Simulation summary

Calculations on Sc-site Zn at the [001] symmetric tilt Σ5 (310) boundary in the L1₂ intermetallic Al3Sc (one solute per 1.06 nm² of boundary area) with RPBE (remark: not checked against measurements) yield a segregation energy from a substitutional site in bulk Al3Sc (negative if bound) (most stable site) of -0.87 eV. Calculations on substrate-free 1L 2H-WSe2 with one Ga adatom with hybrid DFT (HSE06) (remark: such sites, shapes and spins missed their lab check) yield a height of the Ga atom above the sheet's outer atomic plane (charge 0) of 2.24 Å, a Bader charge of the Ga atom (charge 0) of 0.42 e, a distance from the Ga atom to its nearest neighbour, Se (charge -1) of 2.69 Å, a height of the Ga atom above the sheet's outer atomic plane (charge -1) of 1.98 Å and a Bader charge of the Ga atom (charge -1) of 0.53 e. Calculations on an S atom (bonded to C, and to 2 Mo of the surface) of intact adsorbed COS on bare Mo(110) (coverage 0.89 per nm²) with PBEsol ΔSCF on r2SCAN+rVV10 geometries (remark: not checked against measurements; partly dissociated, with a bond stretched by over 18%; at best metastable, as a reacted form is lower) yield a core-level S 2p3/2 binding-energy shift (relative to S bonded to C in gaseous COS, after adding the adsorbate-free surface's work function) of -3.89 eV. Calculations on a gain peak (mostly the rock of CH3 bonded to N; the 3rd highest in wavenumber of 3 such) in the infrared difference spectrum (after less before, reacting groups only, field normal to the surface, 20 cm-1 line width) of the step Hf(NMe2)4 → Hf(NMe2)3* + NMe2* on uncovered (0001) face of ruthenium (cell area 1.0 nm²) with r2SCAN+rVV10 (remark: such values missed their lab check in r2SCAN+rVV10; the product may have lower forms) yield a harmonic wavenumber of 1075 cm-1.